Sr4ZnFe3O12 (Im-3m) / r²SCAN+U / states at the Fermi level per eV per atom of its element (Sr 4d): 0.018 / states at the Fermi level per eV per atom of its element (Zn 3d): 0.053 / states at the Fermi level per eV per atom of its element (Fe 3d): 0.091 / states at the Fermi level per eV per atom of its element (O 2p): 0.42
NaLiZrSe3 (P2_1/m) / r²SCAN / distance to the next valence band: 0.09 eV
LaMgZn (Pmma) / r²SCAN / mean Bader basin volume (La): 26.9 Å³ / mean Bader basin volume (Mg): 18.5 Å³ / mean Bader basin volume (Zn): 27.0 Å³
SrPtAgGa2 (P4/nmm) / r²SCAN / volume: 20.8 Å³/atom
LaNi2PtB (Imma) / r²SCAN / formation energy: -0.67 eV/atom
AgMn4O8 (I4/m) / r²SCAN+U / magnetic moment: 1.00 μB/atom
Ni2Pt6Zn (P4_2/mnm) / r²SCAN / nearest neighbours (Pt–Zn): 2.62 Å / nearest neighbours (Ni–Pt): 2.66 Å
K3PmHo2S6 (C2/m) / r²SCAN+rVV10 shifted to the HSE06 gap / refractive index at long wavelengths: 2.16 / electronic permittivity: 4.67 / refractive index at 589 nm: 2.26 / birefringence at long wavelengths: 0.107 / birefringence at 589 nm: 0.135 / Abbe number: 15